crystal & space group & case & theory & result \\
\hline
HfNi$_2$As$_2$ & P$\bar{3}$m1 & - & PBEsol & formation energy -0.61 eV atom⁻¹ \\
VSbO$_5$ & P4/nmm & - & BEEF-vdW & average electron effective mass 2.02 m0 \\
3R-copper indium oxide & - & uniaxially strained by +1% along [0001], zero transverse strain & PBEsol & energy relative to the unstrained structure 0.958 meV atom⁻¹; uniaxial stress σ (positive in tension) 3.366 GPa \\
CoRuY$_4$ & I422 & - & PET-OMat-S (machine-learned potential) & Hill-averaged shear modulus G$_H$ 14.03 GPa; E$_{Hill}$ 39.37 GPa; single-crystal elastic constant C11 108.0 GPa; single-crystal elastic constant C12 62.26 GPa; single-crystal elastic constant C13 40.13 GPa; single-crystal elastic constant C33 111.6 GPa \\
Mg$_7$S$_2$Se$_3$Te$_2$ & R3m & under biaxial strain of +2% in the (0001) plane, other dimensions fixed & HSE06 & computed minimum direct band gap 2.251 eV \\
Mg$_3$HgSe$_3$Te & P3m1 & - & HSE06 & computed bandgap 1.30 eV \\
B2NP & R3m & -0.75% biaxial strain in the (0001) plane & HSE06 & computed minimum direct band gap 2.268 eV; energy relative to the unstrained structure 1.727 meV atom⁻¹; average in-plane stress (tensile positive) -4.299 GPa \\
AgLuFr$_2$Br$_6$ & Fm$\bar{3}$m & +0.75% uniaxial strain parallel to [110] & r2SCAN & energy relative to the unstrained structure 0.162 meV atom⁻¹; uniaxial stress σ (positive in tension) 0.190 GPa \\